Calculations on the carbon–zirconium complex (C_{O}–Zr_{Hf}) in m-hafnium(IV) oxide (charge -1, spin 1/2, on the O site with 4 Hf at a mean 2.20 Å, about C1 symmetry, nucleus: Zr with 6 O at 2.06 to 2.30 Å and 1 C at 2.18 Å, part of the defect, 2.18 Å from the atom with the most spin) with hybrid DFT (HSE06) (remark: this charge is never the stable one) yield a f-projected spin magnetization within the atom's PAW sphere of 0.002 electrons.